Simulation summary

| Compound | System | Functional | Summed spin population Σρ(Ag) [electrons] | Summed spin population Σρ(O) [electrons] | Summed spin population Σρ(Sn) [electrons] | Summed spin population Σρ(Zn) [electrons] |
|---|---|---|---|---|---|---|
| ZnO (zinc oxide) | Sn_Zn–Ag_Zn, defect charge +2, electron spin 1/2, point symmetry ~C1 | r2SCAN on HSE06 geometries | 0.35 | 0.59 | 0.00 | 0.06 |